rev-vdW-DF2 gives the reaction Co(iPr-amd)2* → Co(iPr-amd)* + iPr-amd* on Co/Si-terminated CoSi(100) (iPr-amd: N,N'-diisopropylacetamidinate) (remark: this method missed its lab check; close to its periodic image, so may depend on the cell's size; no saddle was found on the path) an energy of the proposed path's top above the adsorbed reactant of 0.00 eV and an energy of the proposed path's top relative to the gas-phase reactant of -4.35 eV. RPBE//rev-vdW-DF2 predicts that the reaction Cu(P(CH3)3)(acac)* → Cu(P(CH3)3)* + acac* on Al-terminated θ-CuAl2(001) precovered with 2.7 CH3CH(CH2)CH3 per nm² (1.83 nm² cell, acac: acetylacetonate) (remark: the surface itself rearranges; a bond is so stretched that an adsorbate may be little more than its pieces; the layer rearranges into a higher form than its reference, and a lower one may exist; an adsorbed state may be short-lived; it may split as it lands; the search may have missed a lower arrangement of the layer; no saddle, as the path falls straight to the products; the top lies below the separated reactants or products) has an energy of the proposed path's top above the adsorbed reactant of -0.05 eV.